First-principles data

Task: estimate the r2SCAN result for Sc2ZrGaN in P4/mmm.
Answer: density of states within about 0.4 eV of the Fermi energy 0.497 states/eV per atom